When undoped SiO2 (quartz, P3121) is measured, the band gap is 9.0 eV (approximate). GGA-PBEsol predicts that the point defect B_Si (site 2 of 4) in silica (SiO2) (No. 1) (site fraction 1/8) has a calculated largest gap near EF of 5.441 eV and a calculated electronic gap between occupied and empty levels of 0.034 eV.
GGA-PBEsol gives the (100) facet of lithium cobalt phosphate (LiCoPO4) (No. 82) (7.1 Å thick layer) a ⟨dNN⟩ of 1.641 Å, a slab thickness between the outermost nuclei of 6.465 Å and a shortest nearest-neighbor distance of 1.526 Å.
PBE0 predicts that the point defect Ge_N (next to 3 V) in Sb3V3N8 (No. 146) (site fraction 1/16) (remark: doubtful: the moment doesn't fit the electron count, so bands are partly filled on this k-mesh) has a calculated largest gap near EF of 1.499 eV, a calculated electronic gap between occupied and empty levels of 0.000 eV, a net μ_spin per cell of 0.750 Bohr magnetons and a maximum site-projected spin moment of 0.263 Bohr magnetons.
GGA-PBE predicts that Zr4Co4BiSb3 (No. 215) has a compression modulus of 131 GPa.
r2SCAN+SOC predicts that Ba2TiNbO6 (No. 123) has an electronic density of states near the Fermi level (within about 0.4 eV) of 0.224 states/eV per atom.
When bulk Ga0.5In0.5P (CuPt-ordered, R3m) is measured, the band gap is 1.85 eV (298 K, ordered alloy, smallest gap observed). HSE06@PBE gives CuPt-ordered InGaP2(11-20) (No. 160) (4.0 Å thick layer) a calculated lowest direct bandgap of 2.793 eV.
HSE06@PBE gives Sn3GeO4 (No. 107) a calculated energy band gap of 0.93 eV.
GGA-PBEsol predicts that YInHf2O7 (C2) has a hole conductivity effective mass (directional harmonic mean) of 2.776 m_0 and a highest phonon frequency at q = 0 for the cell used in the calculation of 865.3 cm-1.
GGA-PBEsol gives the point defect V_Cs⁰ (next to 4 Br, 6 Cs and 4 I) in Cs3BrI2 (No. 65) (24 atoms per supercell, pure elements as reference) a formation energy E_f of 3.85 eV.
PET-OMAD-S+D3(BJ) (machine-learned potential) predicts that In2CTe (R3m) (remark: without LO-TO splitting) has a highest Γ-point phonon frequency of 505 cm-1.
GGA-PBE gives In2AsSb (No. 31) a mean atomic volume of 33.0 Å³ per atom.
r²SCAN predicts that an isolated sheet of Al5InTe3Se3 (remark: doubtful) has a valence band maximum below the vacuum level of 5.56 eV.
Experiment gives PbTiO3 (P4mm) a = 3.902, c = 4.156 Å (tetragonal perovskite, single crystal, 298 K, neutron diffraction). GGA-PBEsol gives tetragonal lead titanate a unit cell dimension a of 3.860 Å.
GGA-PBE predicts that the point defect V_Al⁰ in In3Al2P5 (No. 44) (30 atoms per supercell) (remark: doubtful: the moment doesn't fit the electron count, so bands are partly filled on this k-mesh) has a net μ_spin per cell of 1.336 Bohr magnetons and a maximum site-projected spin moment of 0.192 Bohr magnetons.
HSE06@PBE predicts that an isolated sheet of Bi2Te2Se (No. 166) (2-layer stack) has an electron affinity of 4.44 eV.
MACE-MPA-0 (machine-learned potential) predicts that the point defect V_Al⁰ in scandium aluminate (ScAlO3) (No. 148) (40 atoms per supercell, pure elements as reference) has a formation energy E_f of 11.34 eV.
GGA-PBEsol gives HfTi5N6 (P2/m) an electronic density of states near the Fermi level (within about 0.4 eV) of 0.392 states/eV per atom.
GGA-PBE gives the (001) surface of anatase-type ZrO2 (I41/amd) (10.8 Å film) a valence band maximum below the vacuum level of 5.94 eV.
SevenNet-0 (machine-learned potential) predicts that a neutral Zn vacancy in MgZnO2 (Pmn21) (under +2% of biaxial strain in the (001) plane ({0001} on the underlying hexagonal axes), 32-atom cell, from the pure elements) has a formation energy E_f of 5.48 eV.
r²SCAN gives Sb substituting for Sn in Cu3Sn (P63/mmc) (1 in 6) (remark: doubtful) an energy of substitution of 0.25 eV.
SevenNet-0 (machine-learned potential) gives the point defect V_Ti⁰ (site 1 of 3) in HfZr2Ti3N6 (No. 1) (36 atoms per supercell, pure elements as reference) a formation energy E_f of 3.31 eV.
GGA-PBE gives the point defect Zn_Mg in PtMg2 (No. 225) (site fraction 1/16) an energy of substitution of 0.35 eV.
rVV10 gives Ga substituting for Ge in WMoGeSi3 (Cm) (25% Ga) an electronic density of states near the Fermi level (within about 0.4 eV) of 0.224 states/eV per atom.
GGA-PBE predicts that the point defect V_Si⁰ (next to 4 Si) in disilicon carbide (Si2C) (No. 44) (Si-rich limit, 30-atom supercell) has a formation energy E_f of 0.39 eV.
HSE predicts that an isolated sheet of In6TeSe2S3 (No. 8) (2-layer stack) (remark: doubtful) has an electron affinity of 4.62 eV.
GGA-PBE gives InTaO2S2(100) (No. 65) (10.1 Å thick layer) (remark: doubtful) an electronic density of states near the Fermi level (within about 0.2 eV) of 0.243 states/eV per atom.
GGA-PBE predicts that the (100) surface of BaZnPF (P4/nmm) (4.2 Å film) has an electron affinity of 2.86 eV.
GGA-PBEsol predicts that the point defect Sn_V in sodium orthovanadate (Na3VO4) (No. 121) (+2.4% biaxial strain in the (001) plane, 1/4 doping) has a unit cell dimension a of 5.119 Å, a length of lattice vector c of 9.416 Å, an average bond length at the dopant site (4 nearest neighbors) of 1.963 Å and a lattice volume change on a per-atom basis of 2.722 %.
GGA-PBEsol gives Al2PAs (No. 6) a D_calc of 3.071 g/cm^3, a ⟨dNN⟩ of 2.396 Å, a unit cell dimension a of 6.820 Å, a b-axis lattice constant of 3.942 Å, a length of lattice vector c of 9.648 Å and a β (conventional cell) of 90.04 °.
GGA-PBEsol predicts that Si6CN7 (No. 6) (middle impurity pair) (remark: doubtful: the moment doesn't fit the electron count, so bands are partly filled on this k-mesh) has a calculated largest gap near EF of 2.918 eV and a calculated electronic gap between occupied and empty levels of 0.000 eV.
PET-OMat-S (machine-learned potential) gives PrCoMnSi2 (No. 119) a frequency of the lowest Γ-point optical mode (negative values denote imaginary frequencies) of 151.5 cm-1.
GGA-PBE gives TiMo3N4 (P-6m2) (under +1.5% of biaxial strain in the (0001) plane) a unit cell dimension a of 2.899 Å and a length of lattice vector c of 11.24 Å.